O vacancy near the SiO$_2$/4H-SiC(1$\bar{1}$00) interface, 2.6 Å into the amorphous SiO2 from interface 2, at a site bonded to 2 Si
functional: r²SCAN
remark: one site in one model; the same calculation in HSE06 missed its lab check
effective U for charge state +1: -0.48 eV

an interstitial O2 molecule in amorphous InGaZnO4, at a site beside a void where it rests at charge 0 as a triplet O2 molecule, with O bonded to Zn at 2.47 Å, and O bonded to In at 2.52 Å, In at 2.59 Å
functional: HISS
remark: a learned potential made the glass; not checked against measurements, and a related check on crystals missed; one site in one model
correlation energy U including structural relaxation: 0.19 eV

interstitial H near the interface of HfO2 on In-terminated InP(001), 0.1 Å into the amorphous HfO2 from interface 2, the lower cation-terminated (001) face of InP against HfO2, bonded to 1 O at charge +1, bonded to 1 O at charge -1
functional: HISS
remark: one site in one model; includes a wider rearrangement of the stack; the H stays a proton, with its electrons on the stack's own atoms; the same calculation in HSE06 missed its lab check
effective U for charge state 0: -0.89 eV

N on O's site in amorphous In-Ga-Zn oxide (In:Ga:Zn = 3:2:1), at an O site originally bonded to Ga at 1.98 Å, Ga at 2.11 Å, In at 2.12 Å, In at 2.19 Å
functional: HSE06 (relaxed in HSE06)
remark: a learned potential made the glass; not checked against measurements, and a related check on crystals missed; one site in one model
correlation energy U including structural relaxation: 0.06 eV

near-interface oxygen vacancy in a-HfO$_2$/a-Al$_2$O$_3$, 1.9 Å into the amorphous Al2O3 from interface 2, at a site bonded to 3 Al + 1 Hf
functional: TASK
remark: one site in one model; a nearby site is lower; a lower state of another sort isn't counted; not converged with the cell's size; a lower structure may be missing; the same calculation in HSE06 missed its lab check
effective U for charge state +1: -1.38 eV

O vacancy near the interface of HfO$_2$/SiO$_2$ on Si(001), 0.1 Å into the amorphous HfO2 from interface 2, the first interface of SiO2 with HfO2, at a site bonded to 2 Hf + 1 Si
functional: TASK
remark: one site in one model; a nearby site is lower; a lower state of another sort isn't counted; the defect moves or rebonds away from this site; not converged with the cell's size; the same calculation in HSE06 missed its lab check
effective U for charge state 0: 1.88 eV

interstitial H near the interface of SiO2 on Si0.75Ge0.25(110) strained to Si, 5.2 Å into the amorphous SiO2 from interface 2, bonded to 1 O at charge +1, bonded to 1 Si at charge -1
functional: TASK
remark: one site in one model; its depth differs with its charge; the same calculation in HSE06 missed its lab check
effective U for charge state 0: -1.18 eV

N dopant at the O site of amorphous In-Zn-O with cation ratio In:Zn = 5:1, at an O site originally bonded to In at 2.09 Å, In at 2.14 Å, In at 2.19 Å
functional: DD-PBE0
remark: a learned potential made the glass; not checked against measurements, and a related check on crystals missed; a single hole may be bound too weakly; one site in one model
correlation energy U including structural relaxation: -0.34 eV

O-site N dopant in amorphous InGaZnO (In/Ga/Zn = 2/1/3), at an O site originally bonded to Zn at 1.94 Å, Zn at 1.97 Å, In at 2.12 Å, In at 2.27 Å
functional: HSE06 (relaxed in HSE06)
remark: a learned potential made the glass; not checked against measurements, and a related check on crystals missed; one site in one model
correlation energy U including structural relaxation: -0.02 eV

N dangling bond (backed by two Si and one Ga) near the interface of Si$_3$N$_4$ on the polar faces of Al$_{0.25}$Ga$_{0.75}$N, 1.1 Å into the amorphous Si3N4 from interface 1, the metal face, (0001), of Al0.25Ga0.75N against Si3N4
functional: HSE06
remark: one site in one model; this method missed its lab check
effective U for charge state 0: 0.23 eV

hole-induced peroxide defect (self-trapped holes, net charge +2) in amorphous In-Ga-Zn oxide of atomic ratio In:Ga:Zn = 10:1:1, on atoms within a few Å of an O site at the top of the valence band, originally bonded to Ga at 1.89 Å, In at 2.10 Å, In at 2.25 Å, In at 2.38 Å
functional: r²SCAN
remark: a learned potential made the glass; not checked against measurements, and a related check on crystals missed; a single hole may be bound too weakly; one site in one model; includes a lasting rearrangement of the glass; the holes would rather be in the valence band
correlation energy U including structural relaxation: -0.38 eV

self-trapped holes (a peroxide at charge +2) in amorphous In-Ga-Zn oxide (In:Ga:Zn = 1:3:2), on atoms within a few Å of an O site at the top of the valence band, originally bonded to Zn at 1.90 Å, Zn at 1.91 Å, In at 2.06 Å
functional: HSE06 (relaxed in HSE06)
remark: a learned potential made the glass; not checked against measurements, and a related check on crystals missed; one site in one model
correlation energy U including structural relaxation: -0.47 eV